Simulation summary

Task: estimate the PW91 result for a (001)-oriented slab of lanthanum bismuthide (LaBi) (roughly 10 angstroms thick).
Answer: work function 3.7 eV

Q: What does DFT-PBEsol give for the neutral point defect V_{Na} in NaCdSb (Pnma) (24-atom supercell, referenced to the pure elements)?
A: The defect formation energy is 1.4 eV.

Q: What does r²SCAN+rVV10 give for a 2D form of MoTe4Br (P-1) (1L)?
A: The electron affinity is 4.1 eV.

Task: estimate the DFT-PBE result for the point defect In_{Al} (site 1 of 5) in Al5PAs4 (R3m) (1 in every 15 substituted) (remark: doubtful: it includes the strain energy of another functional's geometry).
Answer: substitution energy 0.7 eV

Q: What does DFT-PBEsol give for Sn2GeSi (R-3m)?
A: The density of states within about 0.4 eV of the Fermi level is 0.151 states/eV per atom.

Q: What does DFT-PBE give for ZrTiSi2 (Pmc21)?
A: The density of states within about 0.2 eV of the Fermi level is 0.294 states/eV per atom.

Task: estimate the DFT-PBEsol result for rutile VO2 (P42/mnm).
Answer: lattice constant a 4.540 Å and lattice constant c 2.806 Å
In experiments on VO2 (P42/mnm), a = 4.54 Å (rutile, X-ray diffraction).

Task: estimate the GFN1-xTB (tight binding) result for GeC7 (Amm2).
Answer: calculated band gap 2.2 eV